When the reaction Mo(NtBu)2(NMe2)2 → C12H29MoN4* + H* (by C-H scission, with the H going to the surface's N; Mo(NtBu)2(NMe2)2 = bis(tert-butylimido)bis(dimethylamido)molybdenum) on bare TiN(100) slab (1.78 nm² cell) is calculated with r2SCAN+rVV10 (remark: other bonds change too), the Bader net atomic charge of the reacting Ti at the saddle point is 1.89 e, the Bader net atomic charge of the reacting N at the saddle point is -1.71 e, the Bader net atomic charge of the reacting C at the saddle point is -0.39 e and the Bader net atomic charge of the reacting H at the saddle point is 0.37 e.

We ran r2SCAN+rVV10 on the reaction HfCp2Cl2 → Hf(C5H5)2Cl* + Cl* (HfCp2Cl2 = dichlorobis(cyclopentadienyl)hafnium) on amorphous TiO2 with 4.1 OH per 100 Å² of surface (1.46 nm² cell) (remark: one patch of a glass that a learned potential made) and found that its Bader net atomic charge of the reacting Ti at the saddle point is 2.34 e, its Bader net atomic charge of the reacting O at the saddle point is -1.26 e, its Bader net atomic charge of the reacting Hf at the saddle point is 2.32 e and its Bader net atomic charge of the reacting Cl at the saddle point is -0.66 e.